First-principles data

Formula	Symmetry	Method	Remark	Result
MoS2, doped with 10^18.3 cm⁻³ Nb, grown at 480 °C with anion share 0.7	-	VASP (PBEsol with hybrid band edges)	an upper limit	log₁₀ of the charge carried by compensating defects in e per cm³ 12
Cu₄LaNi	#65	r2SCAN	-	average volume per atom 15.1 Å³/atom
HfO2: monoclinic HfO2 with 2 Al added, and 2 Hf and 1 O removed, structure 6f78ec	-	our DFT code (PBEsol)	-	E − E_start -0.08 eV
WSe2, doped with 10^18.5 cm⁻³ Nb, grown at 1100 °C with anion share 0.7 and 10^−2.5 bar of hydrogen	-	our DFT code (r2SCAN)	-	log10 of the hole concentration in cm⁻³ 18.17; acceptor level above the valence band maximum 0.0823 eV; log₁₀ of the charge carried by compensating defects in e per cm³ 13.91; thermodynamic supersaturation -1.26 eV